Crystal & Space group & Case & Theory & Remark & Formation energy from the elements [eV atom⁻¹] & experimental value \\
\hline
trigonal Br6CsGeSb & P312, trigonal & - & PET-MAD-S 1.6 (machine-learned potential) & - & -1.08 & - \\
orthorhombic Co5Mn6Ni & Immm, orthorhombic & - & r2SCAN+rVV10 & - & -0.21 & - \\
MoCo3Si3Ge & P1 & - & rMS-RPBEl & doubtful: it includes the strain energy of another functional's geometry & -0.31 & - \\
tetragonal ordered Mg0.25Cd0.25Zn0.5S & I-42m, tetragonal & - & PET-OMAD-S (machine-learned potential) & - & -0.91 & - \\
Cu4TlIn3Te8 & C2 & - & DFT (LDA) & doubtful: it includes the strain energy of another functional's geometry & -0.09 & - \\
In3Al2P4As & C2 & - & PET-OMAD-S (machine-learned potential) & - & -0.33 & - \\
orthorhombic ordered Zr0.5Ti2.5GaC & Amm2, orthorhombic & - & DFT-PBEsol & - & -0.73 & - \\
tetragonal Al2BaPt2 & I4/mmm, tetragonal & - & WC & doubtful: it includes the strain energy of another functional's geometry & -0.92 & - \\
orthorhombic MgNiSc & Cmcm, orthorhombic & - & DFT-r2SCAN & - & -0.32 & - \\
K3F2Br & Immm & - & DFT-PBEsol & - & -2.41 & - \\
monoclinic Nb4Ru & C2/m, monoclinic & - & WC & doubtful: it includes the strain energy of another functional's geometry & -0.13 & - \\
orthorhombic ordered KHfBr0.5Cl2.5 & Amm2, orthorhombic & - & MACE-MPA-0 (machine-learned potential) & - & -1.54 & - \\
monoclinic O5V2 & C2/m, monoclinic & free-standing 2D crystal, 1-layer slab & mBEEF & doubtful: it includes the strain energy of another functional's geometry & -2.42 & - \\
cubic ordered Co2FeSi0.25Ge0.75 & Pm-3m, cubic & - & LAK & - & -0.23 & - \\
NbTi2Sn2S10 & C2/m & - & rVV10 & - & -0.96 & - \\
monoclinic Ni8PtV2 & C2/m, monoclinic & - & DFT-r2SCAN & doubtful: it includes the strain energy of another functional's geometry & -0.17 & - \\
Cs4CuAg3O4 & Fmm2 & - & DFT-r2SCAN & - & -0.92 & - \\
tetragonal Ni4PtSc5 & P4/mmm, tetragonal & - & DFT-r2SCAN & - & -0.65 & - \\
tetragonal As4BaCo6 & I4/mmm, tetragonal & - & SevenNet-0 (machine-learned potential) & - & -0.38 & - \\
monoclinic CoNiPt2Zr4 & Pm, monoclinic & - & DFT-r2SCAN & - & -0.76 & - \\
tetragonal AgSr8 & I4/mmm, tetragonal & - & WC & doubtful: it includes the strain energy of another functional's geometry & 0.01 & - \\
orthorhombic B3V2 & Cmcm, orthorhombic & - & SCAN & doubtful: it includes the strain energy of another functional's geometry & -0.81 & formation enthalpy -345.18 kJ/mol (298 K) \\
monoclinic Br4Cl2LuY & C2, monoclinic & - & rev-vdW-DF2 & - & -2.23 & - \\
trigonal ordered Hf0.5Zr0.5NbN2 & P3m1, trigonal & - & DFT-PBEsol & - & -1.57 & - \\
tetragonal CS3Sc4 & I4/mmm, tetragonal & - & DFT (LDA) & - & -1.85 & - \\
rhombohedral ordered Zr0.5Ti1.5V3Ir & R3m, rhombohedral & - & PET-MAD-S 1.6 (machine-learned potential) & - & -0.37 & - \\
monoclinic ordered AlAs0.6Sb0.4 & Cm, monoclinic & - & DFT-r2SCAN & - & -0.45 & - \\
rhombohedral Pd3Sc2Sn2 & R3m, rhombohedral & - & DFT-r2SCAN & - & -0.90 & - \\
rocksalt PuSb & - & - & MACE-MPA-0 (machine-learned potential) & - & -0.70 & formation enthalpy -150 kJ/mol, or -0.77732 eV/atom (298 K) \\
orthorhombic MgZr3 & Pmmn, orthorhombic & - & MS-B86bl & - & 0.04 & - \\
orthorhombic Be3HgS2Te2 & Cmm2, orthorhombic & - & r2SCAN+rVV10 & - & -0.55 & - \\
tetragonal Ge3Hf4Mo & I4/mcm, tetragonal & - & MACE-MPA-0 (machine-learned potential) & - & -0.62 & - \\